First-principles data

When monoclinic La₂FeCoCGe₂(010) surface [Cm] (film thickness 8.0 Å) is calculated with GGA-PBEsol, the density of states within about 0.2 eV of the Fermi energy is 0.856 states/eV per atom. When tetragonal Ti₃FeIr₂ [P4/mmm] is calculated with vdW-DF, the density of states within about 0.2 eV of the Fermi energy is 0.799 states/eV per atom. We ran LDA (VWN) on Au2AgIn [I-4m2] and found that its density of states within about 0.2 eV of the Fermi energy is 0.293 states/eV per atom and its mean Fermi velocity ⟨vF⟩ is 10.73 10⁵ m/s. When hexagonal Y₃RhIn₂Al₃ [P-62m] is calculated with GGA-PBEsol (remark: doubtful), the density of states within about 0.2 eV of the Fermi energy is 0.417 states/eV per atom. We ran GGA-PBEsol on the (100) surface of Mg2Rh2Al [P4/mbm] (12.6 Å film) and found that its density of states within about 0.2 eV of the Fermi energy is 0.422 states/eV per atom. When La6In2N [Fm-3m] is calculated with GGA-PBEsol, the density of states within about 0.2 eV of the Fermi energy is 0.974 states/eV per atom, the GH is 27.24 GPa, the modulus of elasticity (Hill average) is 67.30 GPa, the elastic stiffness c11 is 77.83 GPa, the elastic stiffness c12 is 24.65 GPa and the elastic stiffness c44 is 27.68 GPa. We ran GGA-PBEsol on tetragonal SrInN(100) surface [P4/nmm] (film thickness 7.7 Å) (remark: doubtful) and found that its density of states within about 0.2 eV of the Fermi energy is 0.278 states/eV per atom. When orthorhombic PuCoC₂(010) surface [Amm2] (film thickness 4.5 Å) is calculated with GGA-PBEsol, the density of states within about 0.2 eV of the Fermi energy is 1.914 states/eV per atom, the spin polarisation near the Fermi level is 92.38 % and the maximum spin magnetic moment on a single atom is 4.401 Bohr magnetons. We ran DFT-LDA on orthorhombic Pd₂Al(001) surface [Pnma] (film thickness 15.6 Å) and found that its density of states within about 0.2 eV of the Fermi energy is 0.421 states/eV per atom. We ran optB88-vdW on the (100) surface of Mg4PtCu [I422] (12.8 Å film) (remark: doubtful) and found that its density of states within about 0.2 eV of the Fermi energy is 0.325 states/eV per atom. When a (100) thin film of Rh₂Ge (≈11 Å thick, Rh → Ir substitution at the outermost Rh sites) is calculated with HSEsol, the density of states within about 0.2 eV of the Fermi energy is 0.501 states/eV per atom. When a free-standing 2D crystal of monoclinic Zr₂TiTe₆ [C2/m] (1-layer slab) is calculated with rVV10, the density of states within about 0.2 eV of the Fermi energy is 0.366 states/eV per atom.